First-principles data

Task: estimate the optB88-vdW result for rhombohedral Ga<sub>2</sub>NP [R3m, No. 160] (+1% uniaxial strain parallel to [1-100]).
Answer: computed band gap 0.0 eV

Task: estimate the r2SCAN result for tetragonal ZnPt<sub>3</sub>V<sub>2</sub> [P4/mmm, No. 123] (+1.5% uniaxial strain parallel to [001]).
Answer: mean transverse strain -0.406 %

Q: What does MACE-MPA-0 (machine-learned potential) give for orthorhombic AlSc<sub>6</sub>N<sub>7</sub> [Immm, No. 71]?
A: The formation energy is -1.8 eV/atom.

Task: estimate the PBEsol result for rhombohedral Pt<sub>4</sub>Ge<sub>4</sub>Te<sub>3</sub>S [R3, No. 146].
Answer: shear modulus (Hill average) 68.92 GPa, Young's modulus (Hill average) 175.7 GPa, highest zone-centre vibration of the computed cell 274.9 cm⁻¹, energy of mixing from PtGeTe and PtGeS in the P213 structure 45.75 meV/atom, Poisson's ratio (Hill average) 0.275 and longitudinal speed of sound in a polycrystal 4.596 km/s

Q: What does PBEsol give for Cu4As [I4/m]?
A: The formation energy is 0.0 eV/atom.

Q: What does HSE06 give for rhombohedral NiCo<sub>2</sub>Ge<sub>2</sub> [R3m, No. 160] (+0.8% uniaxial strain parallel to [11-20])?
A: The density of states within about 0.2 eV of the Fermi level is 0.339 states/eV per atom, the energy relative to the unstrained cell is 0.436 meV/atom and the uniaxial stress, positive in tension is 1.477 GPa.

Q: What does BEEF-vdW give for Cu5InSb [P4/mmm]?
A: The volume is 17 Å³/atom.

Task: estimate the HSE06 result for GaAl2As3 [I-4m2] (-2.4% biaxial strain in the (110) plane).
Answer: computed band gap 1.9 eV

Q: What does PET-MAD-S 1.6+D3(BJ) (machine-learned potential) give for Na3Sc2AlSb3H3 [R3]?
A: The lowest optical phonon at the zone centre (negative if imaginary) is 27.40 cm⁻¹.

Task: estimate the rev-vdW-DF2 result for TaP2 [P6/mmm].
Answer: density of states within about 0.2 eV of the Fermi level 0.659 states/eV per atom and mean Fermi velocity 6.357 10⁵ m/s

Task: estimate the r2SCAN0 result for trigonal ordered HgS<sub>0.5</sub>Te<sub>0.5</sub> [P3m1, No. 156] (remark: doubtful: the k-mesh, or the interpolation on it, may be too coarse).
Answer: computed smallest direct gap 0.410 eV

Q: What does rVV10 give for Bi4S4ICl3 [P3m1]?
A: The bulk modulus is 24 GPa.

Q: What does r2SCAN give for rhombohedral ordered Ga<sub>0.5</sub>Al<sub>0.5</sub>O [R-3m, No. 166] (+2.4% uniaxial strain parallel to [1-100])?
A: The lattice constant c is 18.15 Å, the density is 5.102 g/cm³, the mean distance to the nearest neighbour is 1.931 Å, the shortest distance from Al to its first shell of neighbours is 1.890 Å, the longest distance from Al to its first shell of neighbours is 1.922 Å and the mean transverse strain is -0.337 %.

Task: estimate the SCAN+rVV10 result for tetragonal AlMgBa<sub>4</sub> [P4/mmm, No. 123] (using the Ba<sub>4</sub>MgIn cell parameters).
Answer: density of states within about 0.2 eV of the Fermi level 0.792 states/eV per atom

Task: estimate the r2SCAN result for tetragonal KRbTe [P4/nmm, No. 129] (remark: doubtful).
Answer: hole mass (harmonic mean over directions) 1.472 m_e

Task: estimate the PBEsol result for orthorhombic AgLuSrSe<sub>3</sub> [Cmcm, No. 63].
Answer: volume 24 Å³/atom

Task: estimate the r2SCAN result for orthorhombic HgCdSTe [Pmm2, No. 25] (+1.6% (001) biaxial strain).
Answer: volume 30 Å³/atom

Q: What does HSE06 give for HgZn4Te5 [Imm2]?
A: The computed band gap is 1.6 eV.

Task: estimate the HSE06 result for tetragonal PrSeF [P4/nmm, No. 129].
Answer: magnetic moment 0.7 μB/atom

Task: estimate the PBEsol result for tetragonal Al<sub>2</sub>TaHf [P4/mmm, No. 123].
Answer: resistivity times mean free path, ρλ (in the basal plane) 9.166 10⁻¹⁶ Ω m², resistivity times mean free path, ρλ (along c) 9.033 10⁻¹⁶ Ω m² and Poisson's ratio (Hill average) 0.285

Task: estimate the PET-OMat-S (machine-learned potential) result for orthorhombic In<sub>9</sub>Mo<sub>2</sub>Nb [Fmmm, No. 69].
Answer: transverse speed of sound in a polycrystal 1.986 km/s and elastic Debye temperature 240.3 K

Q: What does HSE06 give for rhombohedral InPdO<sub>2</sub> [R-3m, No. 166]?
A: The lowest optical phonon at the zone centre (negative if imaginary) is 129.2 cm⁻¹.

Q: What does PET-OMAD-S+D3(BJ) (machine-learned potential) give for hexagonal ZrSSe [P6<sub>3</sub>mc, No. 186]?
A: The formation energy is -1.5 eV/atom.

Q: What does r2SCAN give for tetragonal In<sub>2</sub>Sr<sub>3</sub>O<sub>6</sub> [I4/mmm, No. 139]?
A: The hole mass (harmonic mean over directions) is 0.876 m_e.

Task: estimate the HISS+SOC result for tetragonal Li<sub>4</sub>Cs<sub>2</sub>BrCl<sub>5</sub> [I-42m, No. 121].
Answer: shear modulus (Hill average) 10.96 GPa, Young's modulus (Hill average) 28.21 GPa, highest zone-centre vibration of the computed cell 399.0 cm⁻¹, energy of mixing from CsLi2Br3 and CsLi2Cl3 in the P-4m2 structure 8.048 meV/atom, Poisson's ratio (Hill average) 0.286 and longitudinal speed of sound in a polycrystal 3.527 km/s

Q: What does r2SCANh give for orthorhombic SnCdAg<sub>2</sub>S<sub>2</sub>Se<sub>2</sub> [Fmm2, No. 42]?
A: The computed band gap is 0.9 eV.

Q: What does PBEsol give for cubic FeLaBa<sub>2</sub>O<sub>6</sub> [Fm-3m, No. 225] (remark: not the ground state)?
A: The formation energy is -2.5 eV/atom.

Task: estimate the r2SCAN result for hexagonal Ga<sub>3</sub>ZnPt<sub>2</sub>Mg<sub>3</sub> [P-62m, No. 189].
Answer: volume 16 Å³/atom

Task: estimate the SG4 result for orthorhombic GaIn<sub>5</sub>P<sub>4</sub>Sb<sub>2</sub> [C222, No. 21] (remark: doubtful: the gap is so narrow that the bands may be crossed or inverted).
Answer: computed band gap 0.0 eV

Task: estimate the r2SCAN+rVV10 result for trigonal nickel perrhenate [P-3m1, No. 164] (+3% biaxial strain parallel to (0001), zero out-of-plane strain) (remark: without LO-TO splitting).
Answer: highest zone-center phonon 1022 cm-1

Q: What does r2SCAN+D3(BJ) give for HfSn2S6 [R-3]?
A: The density is 4.858 g/cm³, the mean distance to the nearest neighbour is 2.565 Å, the lattice constant a is 6.343 Å, the lattice constant c is 17.90 Å and the mean distance from the Sn site to its 6 nearest neighbours is 2.565 Å.

Task: estimate the PBEsol result for orthorhombic Bi<sub>2</sub>Te<sub>5</sub> [Fdd2, No. 43].
Answer: lowest optical phonon at the zone centre (negative if imaginary) 18.27 cm⁻¹